Formula & Case & Method & Remark & C_Q (e²qQ/h) of ¹⁷O [MHz] \\
\hline
low-density a-InGaZnO$_4$ model with ρ = 5.24 g·cm⁻³ & O atom (bonded to 1 In and 2 Ga; 3.35 Å from the defect) at interstitial H (charge -1; as a hydroxyl; nearest metals Ga at 2.5 Å, Ga at 2.7 Å, In at 2.7 Å, Ga at 3.3 Å and Zn at 3.3 Å) & HSE06 on r2SCAN geometries & such values missed their lab check; a learned potential made the glass; metals trap two of the electrons, and in HSE06 such forms are almost never as stable as charge +1; includes a lasting rearrangement of the glass & 5.08 \\